Computed values

Q: What does PBEsol give for tetragonal LaO<sub>4</sub>V (+1% biaxial strain in the (100) plane) (remark: doubtful)?
A: The harmonic average of the effective mass of holes over crystal directions is 1.466 mₑ.

Task: estimate the PBE result for GeSc<sub>2</sub>SeTe<sub>3</sub> in Imm2 (-1.2% biaxial strain in the (001) plane) (remark: doubtful: the gap is so narrow that the bands may be inverted).
Answer: harmonic average of the effective mass of holes over crystal directions 0.334 mₑ

Q: What does vdW-DF-cx give for Ga<sub>3</sub>NP<sub>2</sub> in Cmc2<sub>1</sub> (+2.4% uniaxial strain along [001])?
A: The harmonic average of the effective mass of holes over crystal directions is 0.270 mₑ, the strain energy E<sub>s</sub> is 6.095 meV/atom and the σ (uniaxial, tension positive) is 4.685 GPa.

Q: What does GLLB-SC give for ordered Ge<sub>1.5</sub>Si<sub>1.5</sub>N<sub>4</sub> in C2 (-2.4% uniaxial strain along [001]) (remark: doubtful)?
A: The harmonic average of the effective mass of holes over crystal directions is 1.465 mₑ.

Task: estimate the PBEsol result for 2H-MoTe2 in P63/mmc (at 1.5 GPa).
Answer: harmonic average of the effective mass of holes over crystal directions 1.460 mₑ

Q: What does r2SCAN+D3(BJ) give for Al<sub>4</sub>SSe<sub>2</sub>Te in P3m1?
A: The harmonic average of the effective mass of holes over crystal directions is 0.318 mₑ.

Task: estimate the r²SCAN result for Al<sub>6</sub>MoO<sub>12</sub> in R-3 (remark: doubtful).
Answer: harmonic average of the effective mass of holes over crystal directions 1.020 mₑ

Task: estimate the PBE result for zinc-blende GaP in F-43m (+2.4% biaxial strain in the (001) plane, other dimensions held).
Answer: harmonic average of the effective mass of holes over crystal directions 0.167 mₑ, strain energy E<sub>s</sub> 11.93 meV/atom and average in-plane stress (σ<sub>xx</sub> + σ<sub>yy</sub>)/2 (tensile > 0) 3.809 GPa
Experiment gives unstrained GaP (F-43m) a hole mass of 0.5 m_e (298 K).

Q: What does r²SCAN give for ordered Ge<sub>0.5</sub>Si<sub>0.5</sub>O<sub>2</sub> in P2<sub>1</sub>/c (+1.5% uniaxial strain along [001])?
A: The harmonic average of the effective mass of holes over crystal directions is 1.311 mₑ, the strain energy E<sub>s</sub> is 1.982 meV/atom and the σ (uniaxial, tension positive) is 5.240 GPa.

Task: estimate the LDA result for LaScO3 in P3m1.
Answer: harmonic average of the effective mass of holes over crystal directions 1.987 mₑ

Task: estimate the SCAN result for ordered NaBr<sub>0.75</sub>Cl<sub>0.25</sub> in Pm-3m (-1% biaxial strain in the (001) plane).
Answer: harmonic average of the effective mass of holes over crystal directions 1.045 mₑ, strain energy E<sub>s</sub> 0.949 meV/atom and average in-plane stress (σ<sub>xx</sub> + σ<sub>yy</sub>)/2 (tensile > 0) -0.571 GPa

Task: estimate the PBE+D3(BJ) result for BrClIn<sub>2</sub>O<sub>2</sub> in Pmm2 (remark: doubtful).
Answer: harmonic average of the effective mass of holes over crystal directions 0.943 mₑ

Q: What does PBE give for Mn2PI in Cm (-3% uniaxial strain along [100]) (remark: doubtful)?
A: The harmonic average of the effective mass of holes over crystal directions is 0.470 mₑ.

Task: estimate the PBE result for Hf<sub>3</sub>La<sub>4</sub>O<sub>12</sub> in R-3.
Answer: harmonic average of the effective mass of holes over crystal directions 1.114 mₑ

Q: What does PBEsol give for Ge2SnN4 in Pm (remark: doubtful)?
A: The harmonic average of the effective mass of holes over crystal directions is 2.924 mₑ.

Task: estimate the PBEsol result for Ba2TiSnO6 in P4/mmm (+1.5% uniaxial strain along [100]) (remark: doubtful).
Answer: harmonic average of the effective mass of holes over crystal directions 1.092 mₑ

Task: estimate the PW91 result for O<sub>5</sub>Ta<sub>2</sub> in Pmmn (+3% biaxial strain in the (100) plane, other dimensions held).
Answer: harmonic average of the effective mass of holes over crystal directions 2.422 mₑ

Q: What does mBJ give for Ge<sub>2</sub>O<sub>6</sub>Sn in C222 (at 5 GPa) (remark: doubtful)?
A: The harmonic average of the effective mass of holes over crystal directions is 4.591 mₑ.

Task: estimate the vdW-DF-C09 result for Sc<sub>2</sub>Se<sub>3</sub> in R-3m.
Answer: harmonic average of the effective mass of holes over crystal directions 0.734 mₑ

Q: What does PBE+D3 give for ordered ZnS<sub>0.75</sub>Se<sub>0.25</sub> in P3m1?
A: The harmonic average of the effective mass of holes over crystal directions is 0.387 mₑ.

Task: estimate the PBE result for ordered Zr<sub>0.25</sub>Hf<sub>0.75</sub>O<sub>2</sub> in P2/m (on the lattice of ZrTi3O8) (remark: doubtful).
Answer: harmonic average of the effective mass of holes over crystal directions 4.297 mₑ

Q: What does LDA give for a sheet of Mo2SSe3 (+0.8% biaxial strain in its plane)?
A: The harmonic average of the effective mass of holes over crystal directions is 0.662 mₑ, the strain energy E<sub>s</sub> is 1.847 meV/atom and the mean in-plane stress (σ<sub>xx</sub> + σ<sub>yy</sub>)/2 (negative in compression) is 1.199 N/m.

Task: estimate the r²SCAN result for Cd<sub>5</sub>PbS<sub>2</sub>Se<sub>4</sub> in Cm (+0.75% uniaxial strain along [010]) (remark: doubtful).
Answer: harmonic average of the effective mass of holes over crystal directions 0.940 mₑ

Q: What does PBE give for Pb<sub>2</sub>S<sub>6</sub>ScTa in C2/m?
A: The harmonic average of the effective mass of holes over crystal directions is 0.489 mₑ.